NbPt3Zn2 in P4/mmm by r²SCAN => d_NN(Pt–Zn) 2.65 Å, d_NN(Nb–Pt) 2.82 Å
BaCa3Pd in Pm-3m by r²SCAN => d_NN(Ca–Pd) 2.90 Å, d_NN(Ba–Ca) 4.10 Å
C6H8N10S2Zn in P-1 by r²SCAN+rVV10 => d_NN(N–H) 1.01 Å, d_NN(C–H) 1.08 Å, nearest-neighbour spacing d(N–N) 1.15 Å, d_NN(C–N) 1.33 Å, d_NN(C–S) 1.73 Å, d_NN(Zn–N) 1.97 Å
Ca5Zn in P4/mmm by r²SCAN => d_NN(Ca–Zn) 3.20 Å, nearest-neighbour spacing d(Ca–Ca) 3.48 Å
Sr2InGaSe5 in Cmc21 by r²SCAN+rVV10 => d_NN(Ga–Se) 2.36 Å, d_NN(In–Se) 2.61 Å, d_NN(Sr–Se) 3.09 Å
Ba2NiPaS5 in Cmc21 by r²SCAN+rVV10 => d_NN(Ni–S) 2.28 Å, d_NN(Pa–S) 2.60 Å, d_NN(Ba–S) 3.01 Å
Pd11In5 in P2/m by r²SCAN => d_NN(Pd–In) 2.69 Å, nearest-neighbour spacing d(Pd–Pd) 2.79 Å
CaLa2Co4Ga2 in C2/m by r²SCAN => nearest-neighbour spacing d(Co–Co) 2.37 Å, d_NN(Co–Ga) 2.43 Å, d_NN(Ca–Co) 2.78 Å, d_NN(La–Co) 3.00 Å
CsCoRhS3 in P21/m by r²SCAN => d_NN(Co–S) 2.24 Å, d_NN(Rh–S) 2.35 Å, d_NN(Cs–S) 3.43 Å
ZrW6Mo in P4/mmm by r²SCAN => d_NN(W–Mo) 2.75 Å, nearest-neighbour spacing d(W–W) 2.75 Å, d_NN(Zr–W) 2.80 Å
HfAuZn in P63/mmc by r²SCAN => d_NN(Hf–Au) 2.70 Å, nearest-neighbour spacing d(Zn–Zn) 2.83 Å
Tl2OsBr4Cl2 in C2/m by r²SCAN+rVV10 => d_NN(Os–Cl) 2.30 Å, d_NN(Os–Br) 2.50 Å, d_NN(Tl–Cl) 3.33 Å